First-principles data

Calculations on hexagonal PdTe (+1.2% strain applied along the [1$\bar{1}$00] axis) with PET-OMat-S (machine-learned potential) yield a strain energy of 0.579 meV per atom and a uniaxial tensile stress (negative in compression) of 0.721 GPa.
With DFT (r2SCAN), we obtain for Al$_{2}$MgO$_{4}$ spinel (+1% strain applied along the [110] axis) a strain energy of 0.820 meV per atom and a uniaxial tensile stress (negative in compression) of 2.768 GPa.
Calculations on SnZnSc$_{2}$O$_{6}$ in R3, rhombohedral (+2% strain applied along the [0001] axis) with rigid-ion Morse (force field) yield a strain energy of 3.042 meV per atom and a uniaxial tensile stress (negative in compression) of 4.258 GPa.
Calculations on Zn$_{2}$CdMgSe$_{2}$S$_{2}$ in C2, monoclinic ((001) in-plane biaxial strain of -2.25%) with DFT (PBEsol) yield a strain energy of 5.994 meV per atom and an average in-plane normal stress (+ tensile, − compressive) of -1.865 GPa.
With PET-MAD-S 1.6 (machine-learned potential), we obtain for B$_{2}$PAs in I$\bar{4}$2d, tetragonal (-3% strain applied along the [110] axis) a strain energy of 12.11 meV per atom and a uniaxial tensile stress (negative in compression) of -10.50 GPa.
With GFN1-xTB (tight binding), we obtain for ordered Ge$_{0.5}$Si$_{4.5}$C in Pmm2, orthorhombic (+2.4% strain applied along the [100] axis) a strain energy of 5.022 meV per atom and a uniaxial tensile stress (negative in compression) of 3.719 GPa.
Calculations on Cd$_{2}$Si$_{2}$PSbAs$_{2}$ in C2, monoclinic (+2% strain applied along the [010] axis) with r²SCAN+D4+SOC yield a strain energy of 2.006 meV per atom and a uniaxial tensile stress (negative in compression) of 1.341 GPa.
With DFT (r2SCAN), we obtain for ZnLuPO in R$\bar{3}$m, rhombohedral (-2.4% [1$\bar{1}$00] uniaxial strain, lateral dimensions fixed) a strain energy of 6.089 meV per atom and a uniaxial tensile stress (negative in compression) of -5.272 GPa.
Calculations on InPbCsCl$_{6}$ in P312, trigonal (-1.6% strain applied along the [11$\bar{2}$0] axis) with DFT (PBEsol) yield a strain energy of 0.247 meV per atom and a uniaxial tensile stress (negative in compression) of -0.132 GPa.
With PET-OMAD-S (machine-learned potential), we obtain for TiZnN$_{2}$ in I$\bar{4}$2d, tetragonal (under +2.25% shear between [001] and [100]) a strain energy of 1.281 meV per atom and a stress in shear of 1.604 GPa.
With PET-MAD-S 1.6 (machine-learned potential), we obtain for rock-salt NbC in Fm-3m (+1.5% uniaxial strain along [111]) a strain energy of 1.317 meV per atom and a uniaxial tensile stress (negative in compression) of 2.663 GPa.
With DFT (r2SCAN), we obtain for MgCdSTe in Pmm2 (-4.5% biaxial strain in the (001) plane, other dimensions held) a strain energy of 43.85 meV per atom and an average in-plane normal stress (+ tensile, − compressive) of -5.808 GPa.
Calculations on NiCoLaAs$_{2}$ in I$\bar{4}$m2, tetragonal (-3% [001] uniaxial strain, lateral dimensions fixed) with MACE-MPA-0 (machine-learned potential) yield a strain energy of 6.406 meV per atom and a uniaxial tensile stress (negative in compression) of -4.411 GPa.
Calculations on Mg5SSe4 in I4/mmm (-1.5% biaxial strain in the (001) plane) with BEEF-vdW yield a strain energy of 4.022 meV per atom and an average in-plane normal stress (+ tensile, − compressive) of -2.158 GPa.
With DFT (LDA), we obtain for SiTe2 in Ibam (-1.5% biaxial strain in the (001) plane) a strain energy of 2.022 meV per atom and an average in-plane normal stress (+ tensile, − compressive) of -0.615 GPa.
With rigid-ion Morse (force field), we obtain for tetragonal GeO$_{2}$ (+2.4% strain applied along the [110] axis) a strain energy of 6.845 meV per atom and a uniaxial tensile stress (negative in compression) of 9.405 GPa.